First-principles data

At the HSEsol level, the (100) surface of Pt2Cu5Ge (Pbam) (10.5 Å film) shows an electron work function of 4.73 eV. According to DFT-HSE06, CaCu2In (Pmma) has a theoretical E_gap of 0.00 eV. At the DFT-r2SCAN level, Al5PAs2Sb2 (R3m) shows a lattice parameter a of 4.125 Å and a c of 50.69 Å. According to SCAN+rVV10, PrTeCl (P4/nmm) has a maximum atom-resolved spin moment of 1.957 Bohr magnetons. At the optPBE-vdW level, SrCaAg (I4mm) shows a lowest Γ-point phonon frequency excluding acoustic modes (imaginary reported as negative) of 75.34 cm-1. At the DFT-HSE06 level, a (010) slab of Y7Pt2Se2 (Imm2) (7.5 Å film) shows a theoretical E_gap of 0.00 eV. According to DFT-r2SCAN, Ni2AgAl3 (P4/mmm) has a K0 of 142 GPa. At the r²SCAN+rVV10 level, a neutral Zn monovacancy (V_Zn) in SrIrNiZn (R3m) (32-atom cell, from the pure elements) shows an E_f of 1.51 eV. At the DFT-r2SCAN level, the (110) surface of Fr2ScInCl6 (Fm-3m) (11.6 Å film) shows a theoretical E_gap of 2.38 eV. According to DFT-r2SCAN, Ta2VIr3Rh3Co3 (P-1) has a theoretical density of 15.23 g/cm^3, a nearest-neighbor distance averaged over all atoms of 2.621 Å, a lattice parameter a of 5.307 Å, a cell parameter along the b axis of 5.316 Å, a c of 6.528 Å and a mean bond length at the V site for 12-fold coordination of 2.646 Å. At the DFT-PBEsol level, Cs2KLi3Se3O12 (Imm2) shows a me* of 0.67 mₑ. According to DFT-HSE06, a (11-20) slab of HfTe (P-6m2) (5.5 Å film) has an electron work function of 3.67 eV. According to DFT-r2SCAN, substitutional Al on the Ge site (Al_Ge) (next to 6 Fe and 3 Ta) in TaFeGe (P-62m) (11.1% Al) (remark: doubtful: the cells may be in different spin or electronic states, so their differences needn't come from the stated change) has a density of states N(E) averaged over approximately EF ± 0.4 eV of 0.451 states/eV per atom and a net spin magnetic moment per cell of 14.1 Bohr magnetons. At the vdW-DF3-opt1 level, a (100)-oriented film of TiIrAu (about 13 Å thick (on the ordered crystal's own axes)) shows an electron work function of 5.02 eV. According to DFT-HSE06, a (10-10) slab of Au2Cu3In (P-62m) (8.5 Å film) has an electron work function of 4.86 eV. According to DFT-HSE06, neutral In on the Hf site (In_Hf) (13-fold site) in Hf6PdIn2 (P-62m) (27-atom cell) has a density of states N(E) averaged over approximately EF ± 0.4 eV of 0.567 states/eV per atom. According to DFT-HSE06, Au substituting for Ni (site 2 of 3) in CoNi5 (Cmmm) (1 in 30) (remark: doubtful: it includes the strain energy of another functional's geometry) has a substitution energy of 0.89 eV. According to HSEsol, MgSc3N (P1) has a density of states N(E) averaged over approximately EF ± 0.4 eV of 0.597 states/eV per atom. According to DFT-r2SCAN, substitutional Au on the Pt site (Au_Pt) in Pt2In3 (P-3m1) (1 in 18) has a substitution energy of 0.97 eV. According to DFT-r2SCAN, SrLa3Ti4O12 (Pmm2) has a density of states N(E) averaged over approximately EF ± 0.4 eV of 0.382 states/eV per atom. At the rMS-RPBEl level, neutral H at an interstitial site (H_i) in La2AsTe (R-3m) (28-atom cell, from the pure elements) (remark: doubtful: it includes the strain energy of another functional's geometry) shows an E_f of 0.03 eV. According to DFT-r2SCAN, a neutral Mo-on-Ti antisite in HfTiMo2N2 (Pm) (24-atom cell) has a mean outward relaxation of the nearest neighbours around the defect of 0.037 Å and a max. displacement of host atoms of 0.054 Å. According to DFT-PBEsol, ZrTiAs2 (P-3m1) has a formation enthalpy of -1.10 eV per atom. According to DFT-HSE06, YbRu2P2 (I4/mmm) has a density of states N(E) averaged over approximately EF ± 0.4 eV of 0.273 states/eV per atom. According to BEEF-vdW, a (110) slab of TiMnRhGe (F-43m) (6.3 Å film) (remark: doubtful: it includes the strain energy of another functional's geometry) has a surface formation energy of 1.81 J/m². At the HISS level, a (11-20)-oriented film of CdInPSe (about 8 Å thick (on the ordered crystal's own axes)) shows an E_vac − E_VBM of 6.25 eV. At the Hartree-Fock level, Bi substituting for Se in Ag2InGaSe2Te2 (C2) (1 in 8) shows a net spin magnetic moment per cell of 1 Bohr magnetons and a maximum atom-resolved spin moment of 0.387 Bohr magnetons. At the PET-OMat-S (machine-learned potential) level, Al substituting for Nb in NbS (P3m1) (1 in 18) shows a substitution energy of 1.33 eV. At the DFT-r2SCAN level, a neutral Al monovacancy (V_Al) (site 1 of 2) in BaPtAl2 (R3m) (32-atom cell) shows a mean outward relaxation of the nearest neighbours around the defect of -0.089 Å and a max. displacement of host atoms of 0.278 Å. According to DFT-PBEsol, Mg2LaPt2 (Fmmm) has a density of states N(E) averaged over approximately EF ± 0.4 eV of 0.488 states/eV per atom, a Voigt–Reuss–Hill shear modulus of 23.09 GPa, a Young's modulus (Voigt–Reuss–Hill average) of 63.94 GPa, an isotropic Poisson ratio (VRH) of 0.384, a longitudinal sound velocity vl (polycrystalline) of 3.642 km/s and a vt (polycrystal) of 1.578 km/s. According to HSE06+D3, an ultrathin sheet of Sc2BiSbTe6 (Cm) (2 layers) has a nearest-neighbor distance averaged over all atoms of 2.907 Å, an out-of-plane distance between the outermost atoms of 17.61 Å and an average interlayer distance d of 10.38 Å. According to r²SCAN+D3(BJ), a (11-20) slab of Ta4AuSiC2 (P-6m2) (4.8 Å film) has an electron work function of 4.14 eV.